Computed values

When O_F in yttrium selenide fluoride (YSeF) (space group P4/nmm) (on 1 of 16 sublattice sites) is calculated with SevenNet-l3i5 (machine-learned potential), the ΔE_sub is 0.52 eV. We ran DFT (PBEsol) on Pb substituting for As in SrFe2PAs (space group I4mm) (1 in 5) and found that its ΔE_sub is 2.52 eV. When Hg substituting for Tl in Tl3TaS4 (space group I-43m) (1 in 12) is calculated with SCAN+rVV10 (remark: doubtful: it includes the strain energy of another functional's geometry), the ΔE_sub is 1.64 eV. We ran DFT (PBEsol) on Hf_V (site 2 of 4) in vanadium sulfide (V3S5) (space group P-1) (on 1 of 12 sublattice sites) and found that its ΔE_sub is -1.20 eV. When Mn substituting for Ru in RuIr2Cu2Al4 (space group C2) (1 in 4) is calculated with hybrid DFT (HSE06), the ΔE_sub is -0.31 eV. When Bi_Te (site 2 of 3) in Cd5ZnSe3Te3 (space group P3m1) (on 1 of 9 sublattice sites) is calculated with DFT (PBEsol), the ΔE_sub is 1.90 eV. When C_N (site 4 of 5) in In3Ga3N5As (space group Cm) (on 1 of 15 sublattice sites) is calculated with hybrid DFT (HSE06) (remark: doubtful: it includes the strain energy of another functional's geometry), the ΔE_sub is 1.08 eV. We ran DFT-LDA on Rh_Ga in chalcopyrite copper gallium disulfide (on 1 of 8 sublattice sites) (remark: doubtful: it includes the strain energy of another functional's geometry) and found that its ΔE_sub is 2.14 eV. When Se substituting for O in rhombohedral BaBiO3 (space group R-3) (1 in 18) is calculated with DFT (r2SCAN), the ΔE_sub is 2.86 eV. When As substituting for Si in Mg2YSi2 (space group P2/m) (1 in 12) is calculated with PET-MAD-S 1.6 (machine-learned potential), the ΔE_sub is -0.68 eV. When Sb_Zn in ZnIn3AsTe4 (space group P1) (on 1 of 4 sublattice sites) is calculated with GAM (remark: doubtful: it includes the strain energy of another functional's geometry), the ΔE_sub is 1.92 eV. When Pt_V in B2 VRu (on 1 of 16 sublattice sites) is calculated with DFT (PBEsol), the ΔE_sub is -0.27 eV. We ran PET-OMAD-S (machine-learned potential) on As_Se (site 3 of 4) in 4H(a)-tantalum(IV) selenide (on 1 of 24 sublattice sites) (remark: doubtful: it includes the strain energy of another functional's geometry) and found that its ΔE_sub is 1.52 eV. When N substituting for O in LuAlB2O6 (space group R-3) (1 in 24) is calculated with DFT (r2SCAN), the ΔE_sub is 5.13 eV. We ran DFT-LDA on Sn_Sb (site 3 of 3) in ordered In0.6Ga0.4Sb (space group F222) (on 1 of 15 sublattice sites) (remark: doubtful: it includes the strain energy of another functional's geometry) and found that its ΔE_sub is 0.70 eV. When P substituting for O (3-fold site) in Bi12SnO20 (space group I23) (1 in 20) is calculated with hybrid DFT (HSE06), the ΔE_sub is 4.26 eV. We ran rVV10 on Sn substituting for Ru in Ru2Cl5I (space group Amm2) (1 in 8) and found that its ΔE_sub is -0.62 eV. We ran hybrid DFT (HSE06) on Mg substituting for Ti (next to 12 Mn and 4 Ti) in Ti3Mn8Ga (space group P3m1) (1 in 9) (remark: doubtful: the cells may differ in a second way, such as a distortion that only some of them made, so their differences needn't come from the stated change) and found that its ΔE_sub is 0.93 eV. We ran DFT (r2SCAN) on Si_Al in Ti2AgAl3 intermetallic (space group R-3m) (on 1 of 12 sublattice sites) and found that its ΔE_sub is 0.17 eV. We ran DFT (r2SCAN) on As_Si (9-fold site) in yttrium platinum silicide (Y3Pt2Si3) (space group Cmcm) (on 1 of 18 sublattice sites) and found that its ΔE_sub is -0.74 eV. When Si substituting for Ge in Mg2Ge2PAs3 (space group C2) (1 in 8) is calculated with PET-MAD-S 1.6+D3(BJ) (machine-learned potential), the ΔE_sub is -0.34 eV. We ran PET-MAD-S 1.6 (machine-learned potential) on Ga_Zn (next to 4 Ta and 8 Zn) in TaZn3 intermetallic (space group P4/mmm) (on 1 of 24 sublattice sites) and found that its ΔE_sub is -0.03 eV. We ran DFT (PBEsol) on Pt_Au in ZrAu intermetallic (space group P4/mmm) (on 1 of 16 sublattice sites) and found that its ΔE_sub is -0.71 eV. We ran TM on Sc substituting for Au in B11 TiAu (space group P4/nmm) (1 in 16) (remark: doubtful: it includes the strain energy of another functional's geometry) and found that its ΔE_sub is 1.12 eV. When F_S (site 1 of 3) in strontium hafnium sulfide (Sr2Hf3S8) (space group C2/m) (on 1 of 16 sublattice sites) is calculated with hybrid DFT (HSE06), the ΔE_sub is -1.02 eV. When F_O (next to 2 Al and 2 Ga) in copper gallium aluminum oxide (CuGa3Al2O8) (space group Imm2) (on 1 of 16 sublattice sites) is calculated with DFT-LDA (remark: doubtful: it includes the strain energy of another functional's geometry), the ΔE_sub is 1.31 eV. We ran r2SCAN+D3(BJ)-ATM on Sn_In in titanium palladium indium antimonide (Ti2Pd2InSb) (space group Fdd2) (on 1 of 4 sublattice sites) (remark: doubtful: it includes the strain energy of another functional's geometry) and found that its ΔE_sub is -0.11 eV. We ran optB88-vdW on Cd_Zn in zinc-blende ZnO (on 1 of 16 sublattice sites) (remark: doubtful: it includes the strain energy of another functional's geometry) and found that its ΔE_sub is 1.13 eV. When In_Ge in manganese platinum germanide (Mn2PtGe) (space group P4/mmm) (on 1 of 8 sublattice sites) is calculated with DFT (PBEsol), the ΔE_sub is 0.86 eV. We ran r2SCAN+D3(BJ)-ATM on Ag_Zn in hexagonal zinc metatitanate (on 1 of 8 sublattice sites) and found that its ΔE_sub is 4.04 eV. We ran DFT (PBEsol) on Br_Se (site 1 of 5) in Hf3ZrS3Se5 (space group P1) (on 1 of 10 sublattice sites) (remark: doubtful: it includes the strain energy of another functional's geometry) and found that its ΔE_sub is -0.39 eV. We ran DFT (r2SCAN) on Pd substituting for Ni in Mg3NiO4 (space group Pm-3m) (1 in 8) and found that its ΔE_sub is 2.34 eV.